Computed values

PBEsol gives thorium aluminum carbide (ThAl₂C) (space group R3̄m) (remark: doubtful: it relaxed to a cell whose proportions differ from the given one's by over 8%) a lowest q = 0 optical phonon frequency ν_opt (minus sign if imaginary) of -260.2 cm⁻¹. WC predicts that intermetallic AgCuSn₂ (space group Pnnm) has a lowest q = 0 optical phonon frequency ν_opt (minus sign if imaginary) of 18.42 cm⁻¹. PET-OMat-S (machine-learned potential) gives intermetallic ZnAg₃ (space group Cmmm) a lowest q = 0 optical phonon frequency ν_opt (minus sign if imaginary) of 30.60 cm⁻¹. PET-OMat-S (machine-learned potential) gives intermetallic Pt₃Co₂Ni (space group Cmmm) a lowest q = 0 optical phonon frequency ν_opt (minus sign if imaginary) of 90.99 cm⁻¹. GFN1-xTB (tight binding) predicts that Al2PAs (space group R3m) (+2.4% biaxial strain in the (0001) plane, other dimensions held) has a lowest q = 0 optical phonon frequency ν_opt (minus sign if imaginary) of 71.85 cm⁻¹. PET-OMat-S (machine-learned potential) gives Sr3Nb2S7 (space group C2/m) a lowest q = 0 optical phonon frequency ν_opt (minus sign if imaginary) of -28.14 cm⁻¹. MACE-MPA-0 (machine-learned potential) gives K5Sr2Bi3 (space group I4/mmm) a lowest q = 0 optical phonon frequency ν_opt (minus sign if imaginary) of 26.33 cm⁻¹. PBE gives ordered Si₀.₅Ge₀.₅ (space group R3̄m) (+1% uniaxial strain along [11-20]) a lowest q = 0 optical phonon frequency ν_opt (minus sign if imaginary) of 76.24 cm⁻¹.